InO₆Sn₂Ta in P4/mmm by r2SCAN+rVV10 (remark: without LO-TO splitting) → top optical phonon 785 cm⁻¹
Si3C2Ge in P3m1 by r2SCAN+rVV10 → volume 13.7 Å³ per atom
Ni₃O₂ in R3̄m by DFT-PBEsol → density of states within about 0.2 eV of the Fermi level 0.868 states/eV per atom
Bi₂CaCu₂O₈Sr₂ in I4/mmm, at a pressure of 1.5 GPa by PBE+D3(BJ) → density of states within about 0.4 eV of the Fermi level 0.163 states/eV per atom
CeLaSb2Te2 in P4mm by PET-OMat-S (machine-learned potential) → bulk modulus 52 GPa
beta1-F₆K₂Th by DFT-r2SCAN → shear modulus (Hill average) 21.96 GPa, Young's modulus (Hill average) 57.44 GPa, elastic constant C11 73.56 GPa, elastic constant C12 37.61 GPa, elastic constant C13 24.76 GPa
Br₃Cs₂Ge₂I₃ in Cm by PET-OMat-S (machine-learned potential) → volume 43.1 Å³ per atom
Hf₂Se₄Te₂Ti in P3m1 by r2SCAN+rVV10 (remark: doubtful) → density of states within about 0.2 eV of the Fermi level 0.162 states/eV per atom
HfO₆Sc₂Sr in R32 by DFT-PBEsol → energy of formation -3.33 eV per atom
C₄Si₃Ta in P3m1, uniaxially strained by +3% along [112̄0] by DFT-PBE → density of states within about 0.4 eV of the Fermi level 0.153 states/eV per atom, energy relative to the unstrained cell 11.29 meV/atom, uniaxial stress, positive in tension 10.42 GPa
ordered Ga₀.₈Al₀.₂P in R3m by SevenNet-0+D3(BJ) (machine-learned potential) → elastic constant C44 23.84 GPa, Poisson's ratio (Hill average) 0.347, Vickers hardness (empirical estimate) 4.106 GPa, longitudinal speed of sound in a polycrystal 5.531 km/s, transverse speed of sound in a polycrystal 2.677 km/s, elastic Debye temperature 329.1 K
O₆SrTi₃ in P4/mmm by PBE+U → net moment 0.20 μB per atom
Mo2SSe3 in P3m1, +3% shear strain between [1-100] and [11-20] by DFT (LDA) (remark: doubtful) → mean electron mass 0.54 electron masses
CoPZr in P6̄2m by SevenNet-l3i5 (machine-learned potential) → energy of formation -1.08 eV per atom
Al₂InO₈ScSn₂ in Pm, at a pressure of 3 GPa by DFT-r2SCAN (remark: doubtful) → mean electron mass 0.70 electron masses
tungsten diphosphide in Pa3̄ by optB86b-vdW (remark: doubtful: it includes the strain energy of another functional's geometry) → energy of formation 0.37 eV per atom